DFT results

compound, space group, functional, remark, bulk elastic modulus [GPa], observed
Zn₃IrHf₄, Pmmm, HISS, -, 143, -
LiGaC4N4, P-43m, WC, -, 26, -
InTe, Fm3̄m, GGA-PBEsol, -, 50, bulk modulus = 69.7 GPa (6-coordinate)
Al₃Fe₂Mn, P4/mmm, GGA-PBEsol, -, 176, -
RuCo₂TiSi₅, P3m1, PET-OMat-S (machine-learned potential), doubtful: it relaxed to a cell whose proportions differ from the given one's by over 8%, 154, -
As₂SSe₂, R3̄m, PET-OMat-S+D3(BJ) (machine-learned potential), -, 33, -
NiAgIn4, P4/mmm, SevenNet-l3i5 (machine-learned potential), -, 56, -
Li₃FrS₂, P3̄m1, vdW-DF2, -, 9, -
In₅Co₄Mn, P4/mmm, PET-OMat-S (machine-learned potential), -, 100, -
Cr13CoIr2, P4/mmm, GGA-PBEsol, doubtful, 239, -
HfZnF₆, P3̄1c, GGA-PBEsol, -, 25, -
Pb₂MgSbBi, Cmc2₁, GAM, doubtful: it relaxed to a cell whose proportions differ from the given one's by over 8%, 19, -